Q: What does HISS give for S on As's site with added H near the interface of Al2O3 on As-terminated In0.5Ga0.5As(001) (in the In0.5Ga0.5As, 4.0 Å away from interface 1 with Al2O3, top (001) face, arsenic termination) (remark: one site in one model; one charge is only metastable; the same calculation in HSE06 missed its lab check)?
A: The +1/0 CTL relative to the In0.5Ga0.5As VBM is -0.32 eV.

Q: What does DFT-r2SCAN give for P interstitial migration in TiSi2 (Cmcm) (kick-out ground state P_Si, highest-energy saddle point along [001], nearest neighbours of P: 4 Si, 4 Ti, Si host atoms displaced from lattice positions) (remark: rough, from a coarse k-mesh)?
A: The relaxation volume is 19.4 Å³.

Task: estimate the r2SCAN+rVV10 result for uncharged 180° DW, SnS-type monolayer PbGeSe2, top Ge+Se, bottom Pb+Se (started on a row with an upper metal, two walls per 10 cells) (remark: not checked against measurements; the wall may be at a saddle, and functionals differ widely).
Answer: σDW (negative if stripe domains are more stable) 72.02 meV/Å, domain-wall width estimated from the steepest between-row gradient 6.2 angstrom and maximum polar displacement within a domain as a fraction of the single-domain value 1.16

Task: estimate the binary-encounter-Bethe (BEB) theory on Hartree-Fock orbitals with an ωB97M-V threshold result for gaseous YCl2(NiPr2) (name: dichloro(diisopropylamido)yttrium) (remark: not checked against measurements).
Answer: electron-impact ionization rate constant (Maxwellian EEDF, Te = 2 eV) 7.1e-16 m³/s, electron-impact ionization rate constant (Maxwellian EEDF, Te = 3 eV) 5.4e-15 m³/s, electron-impact ionization rate constant (Maxwellian EEDF, Te = 5 eV) 3.5e-14 m³/s and electron-impact ionization rate constant (Maxwellian EEDF, Te = 10 eV) 1.9e-13 m³/s

Q: What does r2SCAN with a full core hole give for an O atom (neighbours Zn at 1.92 Å (which has 4 O), In at 2.12 Å (6 O), Zn at 2.16 Å (5 O), In at 2.16 Å (5 O)) in amorphous In-Ga-Zn-O (In:Ga:Zn = 5:1:6) (defect-free quenched configuration #7, spectral broadening 1 eV, measured ZnO peak used as the energy calibration standard) (remark: such values missed their lab check; a learned potential made the glass)?
A: The oxygen K-edge photoabsorption onset (defined by σ reaching 0.25 Mb) is 531.59 eV, the O K-edge XAS centroid (528–548 eV) is 538.76 eV, the position of the 1st of 3 absorption peaks at the O K edge is 533.3 eV, the photon energy of O K-edge absorption peak 2 of 3 is 538.9 eV and the O K-edge absorption peak energy (3rd of 3 peaks) is 544.6 eV.

Task: estimate the DFT (LDA) result for a bilayer of GaSe-type GaInSe2 (Se-In-Ga-Se from the bottom) on SnSe2 sliding from AbC AbbA to AbC BccB stacking (site order bottom to top, uppercase = anion, coherently strained layers) (remark: not checked against measurements).
Answer: a-axis lattice constant 3.797 angstrom, change in the electrostatic potential discontinuity, top-side minus bottom-side vacuum -8.5 mV, switchable out-of-plane polarization P_2D (half the absolute change in dipole per area) 0.038 pC/m, energy barrier to sliding out of AbC AbbA stacking 24.10 meV per unit cell, sliding barrier normalized by interface area, starting from AbC AbbA stacking 1.930 meV Å⁻² and interlayer sliding barrier for sliding away from AbC BccB stacking 15.64 meV per unit cell

Task: estimate the LAK on r2SCAN geometries result for an O atom (bonded to 3 In; 3.15 Å from the defect) at interstitial H (charge -1; as H on metal; nearest metals In at 1.8 Å, In at 2.2 Å, Zn at 2.8 Å, In at 3.2 Å and Ga at 3.4 Å) in amorphous In-Ga-Zn-O (In:Ga:Zn = 3:2:1) (remark: such values missed their lab check; a learned potential made the glass; usually not the lowest form at this charge).
Answer: ¹⁷O quadrupole coupling constant (C_Q) 5.52 MHz

Task: estimate the HSE06 ΔSCF on r2SCAN+rVV10 geometries result for a C atom (in C3H9Si; bonded to 3 H and Si; C-Si 1.87 Å; one of 2 alike) of reacted SiMe3Cl (split into C3H9Si (on O) and Cl (on Y)) on OH-terminated bixbyite Y2O3(111) with a bridging OH density of 3.1 nm⁻² (surface concentration Γ = 0.52 nm⁻²) (remark: its lab check passed, but had no case like this; other products may be lower).
Answer: EB(C 1s) (adsorbate-free surface E_vac = 0, calibrated to one experimental line) 288.23 eV

Q: What does PBEsol ΔSCF on r2SCAN+rVV10 geometries give for a Cl atom (bonded to 3 F, and to N of the surface) of intact adsorbed ClF3 on Si(100)-2×1 surface saturated with H–Si–Si–NH2 dimers, all oriented the same way within a row (surface concentration Γ = 0.85 nm⁻²) (remark: at best metastable, as a reacted form is lower; less sure, as electrons probably drifted into a level that the hole pulls down)?
A: The EB(Cl 2p3/2) (adsorbate-free surface E_vac = 0, calibrated to one experimental line) is 206.70 eV.

Q: What does harmonic transition-state theory on rev-vdW-DF2 give for SiH2I2(ads) → SiHI2(ads) + H(ads) on Si-terminated tetragonal WSi2(112), CO-precovered at 9.6 nm⁻² (surface cell area 1.24 nm²) (remark: this method missed its lab check on clean surfaces' barriers; the surface itself rearranges; the layer rearranges into a lower form than its reference; an adsorbed state may be short-lived; the layer has a lower arrangement that the search missed; counts from the reactant's rearranged layer; the search may have missed a lower arrangement of the layer; may include a further rebuilding of the surface; the layer is metastable; only an estimate, as no saddle converged)?
A: The base-10 logarithm of the forward reaction rate constant in s⁻¹ at 200 °C is -8.7, the base-10 logarithm of the forward reaction rate constant in s⁻¹ at 300 °C is -5.0 and the base-10 logarithm of the forward reaction rate constant in s⁻¹ at 400 °C is -2.4.

Task: estimate the DFT-r2SCAN result for O on As's site next to interstitial H in zinc-blende GaAs (F-43m) (charge 0, C3v symmetry, local vibrational mode: the highest of 4, mainly a stretch of Ga-H) (remark: the cell may be too small).
Answer: H→D isotope shift of the defect's harmonic vibrational frequency -603.1 cm-1 and ν(H)/ν(D) (harmonic, H → D at the defect) 1.406

Q: What does HSE06 on r2SCAN+rVV10 geometries give for cerium-doped HfO2, monoclinic P21/c polymorph, 6.25% cation-site doping (film constrained in plane to the (001) net of the polar phase, biaxially strained by +1%, own lowest-energy orientation, alloy modeled by one Hf30Ce2O64 SQS) (remark: not checked against measurements)?
A: The film energy relative to the polar orthorhombic phase (Pca2_1) film is -47.2 meV per formula unit.

Q: What does transition-state theory with Eckart tunneling on PBE0-D3(BJ)//ωB97X-D3(BJ) give for the gas-phase abstraction Pt(MeCp)(CH3)3 + CF3 → Pt(MeCp)(CH2)(CH3)2 + CHF3 (remark: not checked against measurements)?
A: The log₁₀ of the rate coefficient in cm³ molecule⁻¹ s⁻¹ at 100 °C in the high-pressure limit is -16.0, the log₁₀ of the rate coefficient in cm³ molecule⁻¹ s⁻¹ at 200 °C in the high-pressure limit is -15.8, the log₁₀ of the rate coefficient in cm³ molecule⁻¹ s⁻¹ at 300 °C in the high-pressure limit is -15.6 and the log₁₀ of the rate coefficient in cm³ molecule⁻¹ s⁻¹ at 400 °C in the high-pressure limit is -15.4.

Task: estimate the DFT-PBEsol result for Fe segregant at the O-terminated Mo(110)/SiO2(0001) coincidence interface (SiO2 as α-quartz) (Γ = 1/1.19 atoms/nm², 17:6 interface supercell, twisted by 4.7°, SiO2 lattice strained -0.9% and -4.3%) (remark: the same calculation in r2SCAN missed its lab check; an idealized interface, with no sites tried inside the SiO2; the partner has distorted; the conductor would break within itself first; the fracture surfaces are metastable; the bare oxygen-rich face may have a lower form).
Answer: effect of solute on work of separation, per solute atom, Rice-Wang (positive = cohesion-enhancing, negative = embrittling), Mo-side fracture surface carrying the solute 0.11 eV

Task: estimate the r2SCAN+rVV10//rev-vdW-DF2 result for atomic I adsorbed on Si-terminated NbSi2(10-12) precovered with 6.5 Br per nm² (1.53 nm² cell) (remark: the same calculation in rev-vdW-DF2 missed its lab check on clean surfaces; the surface itself rearranges).
Answer: adsorption energy (negative values indicate binding) -1.91 eV and ΔE_ads relative to the clean surface (positive = weaker adsorption) 0.97 eV

Q: What does r2SCAN+rVV10 give for the etch step (*O)2SiF2 + F(g) → (*O)SiF3 + *O• (F• breaking the Si-O back bond, from the Si side) on low quartz SiO2(0001) with 9.7 F per square nanometre (1.44 nm² surface cell) (remark: this method missed its lab check on barriers; semilocal DFT tends to lower or remove radicals' barriers)?
A: The activation energy from the adsorbed state is 0.32 eV, the ETS − E_separated reactants is -0.01 eV and the energy barrier for the back reaction is 0.71 eV.

Task: estimate the G0W0@ωB97X-D3(BJ)//ωB97X-D3(BJ) result for gaseous B(OiPr)2 (name: diisopropoxoboron) (remark: not checked against measurements).
Answer: IE of occupied level 1, numbered from the top with degenerate levels merged 7.8 eV, IE of occupied level 2, numbered from the top with degenerate levels merged 10.6 eV, IE of occupied level 3, numbered from the top with degenerate levels merged 11.7 eV, IE of occupied level 4, numbered from the top with degenerate levels merged 11.9 eV, IE of occupied level 5, numbered from the top with degenerate levels merged 12.0 eV and IE of occupied level 6, numbered from the top with degenerate levels merged 13.1 eV

Task: estimate the DFT-HSE06 result for substitutional Si on the P site (SiP) in AlInP2 (P-4m2) (remark: a charge may not be stable; not checked against measurements).
Answer: max. stable charge state q 1 e

Q: What does TASK on r2SCAN geometries give for InSb (F-43m) with Te replacing 6.25% of the Sb atoms (9.0×10²⁰ cm⁻³) (periodic impurity array (q = 0), undoped r2SCAN+rVV10 latt. params., w/o SOC) (remark: not checked against measurements)?
A: The height of the Fermi level above the conduction band bottom for rigid-band doping of the pure crystal to the same free-electron density is 1.122 eV and the DOS(EF) of the pristine host under equivalent rigid-band electron doping is 4.5e+21 per eV per cm³.

Q: What does r2SCAN+rVV10 give for the reaction GaCl(g) + NH2* → NH(GaHCl)* (insertion in a surface bond) at a surface In atom on (0001) surface of InN, hydrogen-terminated away from the reaction site (θ(H) = 3/4, H adsorbed on a neighbouring In atom, in-plane cell area 1.30 nm²) (remark: other bonds change too; the surface rearranged as it relaxed)?
A: The Bader atomic charge Q(N) of the reacting atom in the transition-state structure is -1.29 e, the Bader atomic charge Q(H) of the reacting atom in the transition-state structure is -0.01 e and the Bader atomic charge Q(Ga) of the reacting atom in the transition-state structure is 1.00 e.

Q: What does DD-r2SCAN give for substitutional Sb on the N site (SbN) in w-AlN (M_tot = 1 μ_B at q = +5, M_tot = 0 μ_B at q = +4, metastable state at q = +4) (remark: one charge is never the lowest (negative U); the spin is unsure; an unsure charge correction; one vibration describes it poorly; such values missed their lab check)?
A: The Huang–Rhys factor in charge state +5, starting from the geometry of charge state +4 is 50, the effective phonon frequency ħΩ for charge state +5 in the +5/+4 configuration coordinate diagram is 22 meV, the Huang–Rhys factor in charge state +4, starting from the geometry of charge state +5 is 66, the effective phonon frequency ħΩ for charge state +4 in the +5/+4 configuration coordinate diagram is 17 meV and the emission FWHM at 0 K for electron capture in charge state +5 is 0.41 eV.

Task: estimate the r2SCAN-D4/SMD//B3LYP-D4 with no outer waters result for the formation of [Ge(C2H4NO2)2(OH)3]⁻ and H2O from [Ge(C2H4NO2)(OH)4]⁻ and C2H5NO2 in aqueous media (ligand, in any protonation state: glycinate) (remark: not checked against measurements, and ωB97M-V/SMD's mean absolute error on binding constants is 9.3 log units).
Answer: log K at 25 °C -0.3

Q: What does LAK on r2SCAN geometries give for an In atom (bonded to 5 O; 2.51 Å from the defect) at an O vacancy holding two H (charge 0; as two H on metals; the missing O was bonded to 1 In, 1 Ga and 2 Zn; nearest metals Ga at 1.6 Å, Zn at 1.9 Å, In at 2.5 Å, Zn at 2.7 Å and Zn at 3.4 Å) in amorphous In-Ga-Zn-O (In:Ga:Zn = 4:2:3) (remark: such values missed their lab check, which had only other elements; a learned potential made the glass)?
A: The ¹¹⁵In nuclear quadrupole coupling constant (C_Q) is -159 MHz.

Task: estimate the r2SCAN+rVV10 result for cadmium-doped γ-InSe, R3m, with Cd substituting for 3.12% of the In atoms (5.3×10²⁰ /cm³) (bulk layered crystal, periodic array of neutral dopants, site beside 3 Se and 1 In (in its layer's lower half, along z), at the undoped r2SCAN+rVV10 lattice, a competing form, moved to the site beside 3 Se and 1 In (in its layer's upper half, along z), site symmetry 3m) (remark: not checked against measurements).
Answer: energy relative to the preferred configuration with 3m site symmetry 0.00 eV, mean nearest-neighbour distance of cadmium 2.687 angstrom, smallest interatomic separation between Cd and its nearest neighbors (NN) 2.665 angstrom, maximum nearest-neighbour distance of Cd 2.752 angstrom and magnitude of the Cd off-centring from the lattice site 0.08 angstrom